| Formula | Space group | Case | Theory | Remark | top zone-centre optical mode [1/cm] |
|---|---|---|---|---|---|
| Ga2NP | R3m | - | BEEF-vdW | without LO-TO splitting | 595 |
| TiTaMo2O6 | R3 | on the lattice of TiVMo2O6 | DFT-PBEsol | doubtful: it relaxed to a cell whose proportions differ from the given one's by over 8%; without LO-TO splitting | 680 |
| Rb<sub>2</sub>PbF<sub>2</sub>Cl<sub>2</sub> | I4/mmm | at the lattice parameters of Cs<sub>2</sub>PbF<sub>2</sub>Cl<sub>2</sub> | DFT-HSE06 | without LO-TO splitting | 177 |
| L12 Ni<sub>3</sub>Al | - | biaxially strained by +3.6% in the (110) plane, cell otherwise fixed | HISS | without LO-TO splitting | 308 |
| Pb3SeTe2 | P-3m1 | - | PET-OMAD-S (machine-learned potential) | without LO-TO splitting | 116 |
| PbSi<sub>2</sub>CGe<sub>2</sub> | P3m1 | biaxially strained by +3% in the (11-20) plane, cell otherwise fixed | PET-OMat-S (machine-learned potential) | without LO-TO splitting | 657 |
| Sc<sub>2</sub>SeTe<sub>2</sub> | R-3m | +1.5% shear, axes [1-100] and [11-20] | r2SCAN+rVV10 | without LO-TO splitting | 271 |
| Cd3Hg2Se5 | R3m | - | DFT-PBEsol | without LO-TO splitting | 188 |
| Hf3ZrMo6Cr2 | R3m | - | MACE-MPA-0 (machine-learned potential) | without LO-TO splitting | 235 |
| Sr<sub>2</sub>AgO<sub>2</sub>Cl | R-3m | - | DFT-r2SCAN | without LO-TO splitting | 540 |
| Cd<sub>2</sub>Hg<sub>3</sub>S<sub>3</sub>Se<sub>2</sub> | Imm2 | under biaxial strain of +2.4% in the (001) plane | DFT-PBEsol | without LO-TO splitting | 258 |
| CaCu5-type SrPt<sub>5</sub> | - | under biaxial strain of +1.2% in the (10-10) plane | CHGNet 0.3.0 (machine-learned potential) | without LO-TO splitting | 170 |